Calculated properties

Task: estimate the r2SCAN result for HgNiF<sub>6</sub> (mercury nickel fluoride) in R-3.
Answer: self-trapping energy E<sub>ST</sub> for electrons 0.60 eV and energy of the self-trapped electron level below the conduction band edge 1.31 eV